Calculated properties

Calculations on the (01-12) surface of CaNi3 (space group R-3m) (ending in 3 Ni over Ca) with r2SCAN yield a magnetic moment within the atomic spheres of the uppermost Ni atoms of 0.61 μB. Calculations on the (001) surface of Fe3Ir (space group P4/mmm) (ending in half a plane of Fe over FeIr) with r2SCAN yield a magnetic moment within the atomic spheres of the uppermost Fe atoms of 3.25 μB and a magnetic moment within the atomic spheres of the uppermost Ir atoms of 0.85 μB.